hexagonal bismuth telluroiodide (BiTeI) [P63mc], 2D sheet, N = 4 layers by PBE0@PBE → theoretical minimum direct band gap 1.775 eV [expt.: bulk BiTeI (P-3m1): band gap = 0.38 eV]
cubic Al1 Ga1 Nb6 [Pm-3] by GGA-PBEsol → cell volume per atom 16.9 A^3/atom
Ti2BC [P21/m], (100) surface, 4.4 Å film by GGA-PBE (remark: doubtful: it includes the strain energy of another functional's geometry) → surface energy 1.64 J/m^2
3R-niobium disulfide by PBE+D3(BJ) → ΔHf -1.17 eV per atom [expt.: NbS2 (phase not stated): formation enthalpy = -356 kJ/mol (298.15 K)]
orthorhombic Al2 Ga2 N3 P1 [Fmm2] by HSE06@PBE → theoretical minimum direct band gap 2.098 eV
orthorhombic barium disilicide (BaSi2) [Pnma], Ga_Si defect (site 3 of 3), substituted fraction x = 1/16 by PET-OMat-S+D3(BJ) (machine-learned potential) → substitutional energy 0.32 eV
monoclinic Pt1 S4 Sn1 [P2/m], 2D sheet, N = 4 layers by HSE06@PBE → theoretical band gap 1.68 eV
carbon (C), N_C defect in a sheet, substituted fraction x = 1/32 by GGA-PBEsol (remark: doubtful: the k-mesh, or the interpolation on it, may be too coarse) → substitutional energy 0.73 eV